Computed values

Within r2SCAN+rVV10, an O atom (bonded to Mo, and to Ti of the surface) of intact adsorbed MoOCl4 on pristine TiN(100) (0.86 nm⁻² coverage) (remark: partly dissociated, with a bond stretched by over 18%; may be in another magnetic state) is found to have a bond length O-Mo of 2.00 Å, a bond length O-Ti (to the surface) of 1.75 Å and a height above the adsorbate-free surface's top heavy atom of 2.0 Å.